DFT results

With HSE06, we obtain for FeSi [P63/mmc] (started as NiAs type) (remark: doubtful) a net moment of 1.01 μB per atom. When FeSi (phase not stated) is measured, the saturation moment per atom is 0.1 μB (5 K, disordered alloy, per Fe atom, magnetisation measurements).
With LDA, we obtain for NiP2SnSe6 [C2] a net moment of 0.16 μB per atom.
Calculations on VSn3S7Se [P3m1] with r2SCAN+rVV10 yield a net moment of 0.08 μB per atom.
Calculations on TiNiAl2 [I4/mmm] (+4.5% axial strain along [001] at fixed cross-section) with PBEsol yield a net moment of 0.00 μB per atom.
Calculations on Ca2CuFeO4 [P4/mmm] (+2.4% (001) biaxial strain) with PBEsol yield a net moment of 0.42 μB per atom.
With PBE, we obtain for Nb2Ni12P7 [P-6] a net moment of 0.00 μB per atom.
With r²SCAN, we obtain for Re3Mn3Sn2 [Pm] a net moment of 1.00 μB per atom.
Calculations on Sr2MnFeO5 [Fmmm] with r²SCAN yield a net moment of 0.11 μB per atom.
Calculations on Lu6Co2Sn [Immm] with PBE yield a net moment of 0.00 μB per atom.
Calculations on Fe2CoNi [P-6m2] with MS2 yield a net moment of 1.87 μB per atom.
Calculations on Sr2Fe2OS2F2 [I4/mmm] (+2% axial strain along [100] at fixed cross-section) with PBE yield a net moment of 0.88 μB per atom.
With AM05, we obtain for MnFe2Ni3 [P2/m] (-0.75% biaxial strain in the (001) plane) a net moment of 1.39 μB per atom.